{"compound": "shorted FeCAP made of (001)-oriented Pca21 Hf₀.₅Zr₀.₅O₂ and (100)-oriented, oxygen-terminated RuO₂ electrodes", "system": "8 cation planes thick, ordered alloy, rutile RuO2 strained to fit the film, abrupt single-domain model, polarization counted from cubic fluorite, with 1 O added for each outermost cation at its top interface, polarized away from the top interface", "method": "PBEsol on r2SCAN+rVV10 geometries", "remark": "not checked against measurements; sensitive to spin; sensitive to spin in the reference capacitor; the reference film became distorted at an interface", "n-type Schottky barrier shift at the top interface with respect to the stoichiometric case [eV]": 0.18}